1. β-Si3N4 [P63/m], Ge on Si's site next to a vacancy of N, charge -2, spin 1/2, on the N site with 3 Si at a mean 1.74 Å, about Cs symmetry, nucleus: Si with 4 N at 1.72 to 1.75 Å, 5.16 Å from the atom with the most spin, mean of 2 alike: DD-PBE0 on HSE06 geometries (remark: the isotropic part lacks core polarization) isotropic hyperfine constant a(²⁹Si) -4.94 MHz, ²⁹Si anisotropic hyperfine parameter b (with A∥ = a + 2b) -0.87 MHz
2. c-silicon, Sn-N pair (Sn<sub>Si</sub>–N<sub>Si</sub>), charge 0, spin 1/2, about C3v symmetry, nucleus: Si with 3 Si at 2.33 to 2.34 Å and 1 Sn at 2.54 Å, 2.54 Å from the atom with the most spin, mean of 3 alike: DD-PBE0 on HSE06 geometries (remark: the isotropic part lacks core polarization) isotropic hyperfine constant a(²⁹Si) -2.02 MHz, ²⁹Si anisotropic hyperfine parameter b (with A∥ = a + 2b) -2.99 MHz
3. zinc blende Si<sub>0.5</sub>Ge<sub>0.5</sub> [F-43m, No. 216], vacancy-P pair (V<sub>Si</sub>–P<sub>Ge</sub>), an ordered alloy, charge 0, spin 1/2, about Cs symmetry, nucleus: Si with 4 Ge at 2.39 to 2.41 Å, 2.4 Å from the atom with the most spin, mean of 2 alike: DFT-HSE06 (remark: the isotropic part lacks core polarization) isotropic hyperfine constant a(²⁹Si) -8.88 MHz, ²⁹Si anisotropic hyperfine parameter b (with A∥ = a + 2b) -4.25 MHz
4. 4H-silicon carbide, vacancy-Mg pair (V<sub>Si</sub>–Mg<sub>Si</sub>), 4H polytype, charge +1, spin 3/2, on the quasi-cubic site of Si and the quasi-cubic site of Si, about C1 symmetry, nucleus: Si with 4 C at 1.86 to 1.88 Å, 1.86 Å from the atom with the most spin: DD-PBE0 on HSE06 geometries (remark: a state with opposed spins is lower; the ground state is unsure; the isotropic part lacks core polarization) isotropic hyperfine constant a(²⁹Si) 9.45 MHz, ²⁹Si anisotropic hyperfine parameter b (with A∥ = a + 2b) 0.44 MHz
5. disilicon dinitride oxide (Si<sub>2</sub>N<sub>2</sub>O) [Cmc2<sub>1</sub>, No. 36], vacancy-F pair (V<sub>N</sub>–F<sub>O</sub>), charge -1, spin 1/2, about C1 symmetry, nucleus: Si with 1 O at 1.64 Å, 2 N at 1.74 to 1.76 Å and 1 Si at 2.52 Å, 3.6 Å from the atom with the most spin: r2SCAN on HSE06 geometries (remark: the isotropic part lacks core polarization) isotropic hyperfine constant a(²⁹Si) -263 MHz, ²⁹Si anisotropic hyperfine parameter b (with A∥ = a + 2b) -11.2 MHz
6. α-quartz silica, vacancy-Hf pair (V<sub>O</sub>–Hf<sub>Si</sub>), charge +1, spin 1/2, about C1 symmetry, nucleus: Si with 3 O at 1.58 to 1.59 Å, with the most spin: PBEsol on HSE06 geometries (remark: this charge is never the stable one; the isotropic part lacks core polarization) isotropic hyperfine constant a(²⁹Si) -345 MHz, ²⁹Si anisotropic hyperfine parameter b (with A∥ = a + 2b) -27.0 MHz
7. hafnium silicate (HfSiO<sub>4</sub>) [I4<sub>1</sub>/amd, No. 141], Al-on-Si substitution, charge 0, spin 1/2, about Cs symmetry, nucleus: Si with 4 O at 1.62 to 1.64 Å, 3.95 Å from the atom with the most spin: r2SCAN on HSE06 geometries (remark: a lower, rearranged state exists; the isotropic part lacks core polarization) isotropic hyperfine constant a(²⁹Si) 1.13 MHz, ²⁹Si anisotropic hyperfine parameter b (with A∥ = a + 2b) -0.17 MHz